Computed values

Ag2HgSiS4 [I-42m], In substituting for Hg, 1 in 4; HSE06; calculated HOMO-LUMO gap 0.000 eV
tetragonal O4Sn2Ti [#135], point defect C_O (next to 1 Sn and 2 Ti), 1-in-16 replacement; HSE06; calculated HOMO-LUMO gap 0.755 eV
orthorhombic Cu2HgSe4Si [#31], point defect W_Hg, 1-in-4 replacement; PBEsol (remark: doubtful: the moment doesn't fit the electron count, so bands are partly filled on this k-mesh); calculated HOMO-LUMO gap 0.000 eV
cubic Cr2MnSe4 [#227], neutral point defect O_i, supercell of 28 atoms; PBEsol; calculated HOMO-LUMO gap 0.125 eV
trigonal Pt2SSe5Sn [#156], neutral point defect Vac_Se (site 2 of 5), supercell of 36 atoms; HSE06+D3(BJ); calculated HOMO-LUMO gap 0.194 eV
rhombohedral ordered InP0.75Sb0.25 [#160], neutral point defect Vac_P (site 3 of 3), supercell of 32 atoms; HISS; calculated HOMO-LUMO gap 0.000 eV
monoclinic Al3AsGa3P5 [#3], neutral point defect Ga_P (site 1 of 3), supercell of 24 atoms; PBEsol; calculated HOMO-LUMO gap 0.000 eV
orthorhombic CGe3Si4 [#25], neutral point defect Si_Ge (site 2 of 2), supercell of 32 atoms; HSE06; calculated HOMO-LUMO gap 0.000 eV
trigonal Cl6CrCsV [#149], neutral point defect Li_i, supercell of 27 atoms; HSE06; calculated HOMO-LUMO gap 1.796 eV; net spin magnetic moment per cell 19 μ_B; largest on-site spin moment 3.056 μ_B
triclinic BiO4Ta, point defect Fe_Ta (site 2 of 2), 12.5% Fe doping; DSH; calculated HOMO-LUMO gap 1.623 eV; net spin magnetic moment per cell 3 μ_B; largest on-site spin moment 3.644 μ_B
HgAl2Po4 [I-4], Br substituting for Po, 1 in 20; HSE06; calculated HOMO-LUMO gap 0.000 eV
cubic AgCaH6Rh [#216], point defect Mn_Rh, 1-in-4 replacement; HSE06; calculated HOMO-LUMO gap 2.543 eV; net spin magnetic moment per cell 2 μ_B; largest on-site spin moment 2.104 μ_B
trigonal SeSn3Te2 [#164], point defect P_Se, 1-in-4 replacement; LDA; calculated HOMO-LUMO gap 0.000 eV
monoclinic As3Ga2In5P4 [#8], neutral point defect Vac_P (site 4 of 4), supercell of 42 atoms; LDA; calculated HOMO-LUMO gap 0.000 eV
monoclinic Br6Mg2Ni [#12], point defect Cl_Br (next to 2 Mg and 1 Ni), 1-in-18 replacement; PBE0; calculated HOMO-LUMO gap 4.343 eV; net spin magnetic moment per cell 6 μ_B; largest on-site spin moment 1.666 μ_B
orthorhombic CdSTe2Zn2 [#21], neutral point defect Te_Cd, supercell of 24 atoms; HSE06; calculated HOMO-LUMO gap 0.128 eV
cubic C7GeSi8 [#216], neutral point defect Vac_C (site 2 of 2), supercell of 64 atoms; LDA; calculated HOMO-LUMO gap 0.000 eV
rhombohedral Li7O6Ta [#146], point defect In_Li (site 1 of 3), 1-in-14 replacement; DD-RSH-CAM; calculated HOMO-LUMO gap 4.042 eV
monoclinic InSb5Te9 [#8]; r²SCAN+D3(BJ); calculated HOMO-LUMO gap 0.107 eV
orthorhombic Cl5Cs2IrO [#63], neutral point defect Cl_i, supercell of 36 atoms; RS-DDH; calculated HOMO-LUMO gap 2.958 eV; net spin magnetic moment per cell 7 μ_B; largest on-site spin moment 0.863 μ_B
trigonal ordered HfS1.25Se0.75 [#156], point defect Nb_Hf (site 2 of 4), 1-in-12 replacement; LDA (remark: doubtful: the moment doesn't fit the electron count, so bands are partly filled on this k-mesh); calculated HOMO-LUMO gap 0.000 eV
monoclinic MnS6Te2 [#12], neutral point defect Vac_S (next to 1 Mn), supercell of 27 atoms; HSE06; calculated HOMO-LUMO gap 0.181 eV; net spin magnetic moment per cell 9 μ_B; largest on-site spin moment 3.969 μ_B
InGa3Al2As6 [P1], Sn substituting for As (site 6 of 6), 1 in 12; PBEsol; calculated HOMO-LUMO gap 0.000 eV
orthorhombic GeSi13 [#44], neutral point defect Vac_Si (site 6 of 7), supercell of 70 atoms; r²SCAN+rVV10; calculated HOMO-LUMO gap 0.042 eV